DFT results

ωB97M-V//r2SCAN+rVV10 predicts that the reaction HfCl3* + F* → Hf vacancy + HfFCl3(g) at a top Hf atom (originally bonded to 6 F; already out on the surface, 6.3 Å from its lattice site) on fluorine-terminated m-HfO2(-111) with a F surface density of 18.3 nm⁻² (1.31 nm² supercell with the surface rebuilt) (remark: not checked against measurements; the surface has many rebuilt forms, and lower ones may exist; the surface is metastable, as it has a lower form) has a desorption energy of the etch product of 2.47 eV.

RPBE//r2SCAN+rVV10 predicts that the reaction Zr(acnac)* + 3 F* → ZrF3(acnac)(g) (acnac = 4-iminopent-2-en-2-olate) at the added Zr atom (originally bonded to 6 F) on β-ZrF4(100) with one extra ZrF4 unit (cell area 1.54 nm²) (remark: not checked against measurements) has a desorption energy of the etch product of -0.02 eV.